| Crystal | Case | Functional | Remark | Result |
|---|---|---|---|---|
| MgF2(110) | vacancy left by removing a top Mg atom (originally bonded to 5 F) and 2 F, 1.58 nm² cell | ωB97M-V//r²SCAN+rVV10 | not checked against measurements | change in energy once the other metal atoms can change sites -1.03 eV |
| substrate-free TiO$_2$ film (tetragonal rutile, P42/mnm) with (101) orientation and 6 layers of cations | clean surface | HSE06 on r²SCAN+rVV10 geometries | not checked against measurements | surface energy (mean of both faces) 1.1 J/m2; magnitude of the difference between its faces' vacuum levels 0.01 eV |